ordered In0.5Ga0.5Se [R3m, rhombohedral], atomically thin sheet, 2-layer stack
functional: PBE+D3
remark: doubtful
VBM depth below vacuum: 5.7 eV

β-PbF2, (111) surface, thickness t = 3.4 Å
functional: HSE06@PBE
VBM depth below vacuum: 7.8 eV

CGeSi6 [P3m1, trigonal], (11-20) surface, thickness t = 9.2 Å
functional: PBE
VBM depth below vacuum: 4.9 eV

BiSb3Se6, neutral selenium vacancy (site 1 of 6) in a sheet, supercell of 20 atoms
functional: PBEsol
VBM depth below vacuum: 5.0 eV

K2Be2AsP [P-6m2], (11-20) surface, 3.8 Å film
functional: PBEsol
VBM depth below vacuum: 3.5 eV

ordered Cd0.5Hg0.5S [P3m1, trigonal], (11-20) surface, thickness t = 4.2 Å
functional: HSE06@PBE
VBM depth below vacuum: 6.5 eV

beta-GaSe [P63/mmc, hexagonal], atomically thin sheet, 1L nanosheet
functional: PBE+D3(BJ)+SOC
VBM depth below vacuum: 5.8 eV
measured: GaSe (phase not stated): ionisation energy = 5.4 eV

ordered MoS0.5Te1.5 [Pmc21, orthorhombic], atomically thin sheet, 2-layer stack
functional: rev-vdW-DF2
remark: doubtful
VBM depth below vacuum: 4.5 eV